First-principles data

optB86b-vdW predicts that a stack of MoS2, WS2 and WS2 (bottom to top) in AbA BaB CbC stacking (sites lettered from the bottom, anions in capitals, strained to a common lattice) (remark: not checked against measurements; this method probably binds layers somewhat too strongly) has an interlayer E<sub>bind</sub> (per interface) of 25.11 meV/Å². LDA predicts that a bilayer of BiTeI (I-Bi-Te from the bottom) on BiTeI (Te-Bi-I from the bottom) sliding from AbC AbC to AbC BcA stacking (sites lettered from the bottom, anions in capitals) (remark: not checked against measurements; the LDA lacks long-range dispersion) has an interlayer binding energy in AbC AbC stacking of 9.69 meV/Å².